Computed values

1. monoclinic Ba2BiO6Sb: rVV10 (remark: doubtful: it includes the strain energy of another functional's geometry) alloy formation enthalpy from the C2/m parent compounds BaBiO3 and BaSbO3 -112.4 meV atom⁻¹